crystal; space group; theory; Hill shear modulus [GPa]; Young's modulus E in the Hill approximation [GPa]; maximum zone-centre phonon frequency ω_max of the modelled cell [cm⁻¹]; Poisson's ratio (Voigt–Reuss–Hill average)
In2TeS4; C2/m; PET-MAD-S 1.6+D3(BJ) (machine-learned potential); 12.59; 31.67; 361.4; 0.258